Calculations on the (0 0 1) surface plane of MoSi<sub>6</sub>W<sub>2</sub> (C222, #21) (thickness t = 6.6 Å) with DFT-PBE yield a surface energy of 2.06 J/m2.
With DFT-PBE, we obtain for the (0 1 0) surface plane of CuGaSSe (Cc, #9) (thickness t = 3.8 Å) (remark: doubtful: it includes the strain energy of another functional's geometry) a surface energy of 0.26 J/m2.
With DFT-PBEsol, we obtain for the (1 0 0) surface plane of NbSe<sub>8</sub>Ta (P422, #89) (thickness t = 17.7 Å) a surface energy of 0.14 J/m2.
Calculations on the (0001) surface plane of hexagonal close-packed Ni (thickness t = 4.1 Å) with SevenNet-0 (machine-learned potential) yield a surface energy of 1.88 J/m2. Experimentally, Ni (Fm-3m) has a mean surface energy of 1.82 J/m².
With PET-OMat-S (machine-learned potential), we obtain for the (1 0 0) surface plane of AlGa<sub>2</sub>NP<sub>2</sub> (Imm2, #44) (thickness t = 7.2 Å) a surface energy of 0.78 J/m2.
With MACE-MPA-0 (machine-learned potential), we obtain for the (1 0 0) surface plane of AsFeNa (P4/nmm, #129) (thickness t = 9.8 Å) a surface energy of 0.68 J/m2.
Calculations on the (1 0 0) surface plane of BiNaSSe (Pmn2<sub>1</sub>, #31) (thickness t = 4.2 Å) with SevenNet-0 (machine-learned potential) yield a surface energy of 0.22 J/m2.
Calculations on the (1 1 0) surface plane of rock-salt ClLi (Fm-3m, #225) (thickness t = 20.0 Å) with SevenNet-0+D3(BJ) (machine-learned potential) yield a surface energy of 0.55 J/m2.
Calculations on the (10-10) surface plane of Cu<sub>2</sub>Ru<sub>4</sub>Ta<sub>3</sub>Ti<sub>3</sub> (P-3m1, #164) (thickness t = 3.8 Å) with PET-OMAD-S (machine-learned potential) yield a surface energy of 2.35 J/m2.
With DFT-PBE, we obtain for the (1 1 0) surface plane of MnV (Pm-3m, #221) (thickness t = 4.1 Å) (remark: doubtful) a surface energy of 2.98 J/m2.
Calculations on the (10-11) surface plane of ilmenite-type NaNbO<sub>3</sub> (R-3, #148) (thickness t = 8.9 Å) with SevenNet-l3i5 (machine-learned potential) yield a surface energy of 0.62 J/m2.
Calculations on the (11-20) surface plane of CoPtSi<sub>4</sub> (R-3m, #166) (thickness t = 5.8 Å) with r2SCAN+rVV10 yield a surface energy of 1.77 J/m2.
With revPBE, we obtain for the (11-20) surface of WP (P-6m2) (8.0 Å film) (remark: doubtful: it includes the strain energy of another functional's geometry) a surface energy of 2.29 J/m2.
Calculations on the (11-20) surface of CuZnSe2 (R3m) (7.9 Å film) with SevenNet-0 (machine-learned potential) yield a surface energy of 0.34 J/m2.
With MACE-MPA-0+D3(BJ) (machine-learned potential), we obtain for the (0 1 0) surface plane of Ge<sub>2</sub>N<sub>2</sub>O (Cmc2<sub>1</sub>, #36) (thickness t = 5.8 Å) a surface energy of 1.64 J/m2.
Calculations on the (1 1 0) surface plane of Ru<sub>2</sub>TaV (P4/mmm, #123) (thickness t = 8.3 Å) with DFT-PBEsol yield a surface energy of 2.92 J/m2.
With PBEsol+D3, we obtain for the (11-20) surface plane of MgO<sub>2</sub>Zn (P3m1, #156) (thickness t = 6.6 Å) (remark: doubtful: it includes the strain energy of another functional's geometry) a surface energy of 1.61 J/m2.
With DFT-PBE, we obtain for the (001) surface of orthorhombic LaScO3 (Pnma) (8.5 Å film) (remark: doubtful: it includes the strain energy of another functional's geometry) a surface energy of 1.06 J/m2.
With DFT (LDA), we obtain for the (1 1 0) surface plane of InLi (Pm-3m, #221) (thickness t = 9.4 Å) (remark: doubtful: it includes the strain energy of another functional's geometry) a surface energy of 0.60 J/m2.
Calculations on the (0 0 1) surface plane of CuNi<sub>2</sub>Sn (Cmcm, #63) (thickness t = 8.6 Å) with revPBE (remark: doubtful: it includes the strain energy of another functional's geometry) yield a surface energy of 0.97 J/m2.
With PET-OMat-S (machine-learned potential), we obtain for the (11-20) surface of In2BPSb2 (P3m1) (4.2 Å film) a surface energy of 0.29 J/m2.
Calculations on the (11-20) surface plane of CIn<sub>2</sub>Te (R3m, #160) (thickness t = 3.9 Å) with PET-MAD-S 1.6 (machine-learned potential) yield a surface energy of 0.45 J/m2.
With PET-OMat-S (machine-learned potential), we obtain for the (1 0 0) surface plane of Ni<sub>2</sub>Si (Pnma, #62) (thickness t = 7.4 Å) a surface energy of 1.83 J/m2.
With PET-OMat-S (machine-learned potential), we obtain for the (0001) surface plane of TiW<sub>4</sub> (R-3m, #166) (thickness t = 9.2 Å) a surface energy of 3.32 J/m2.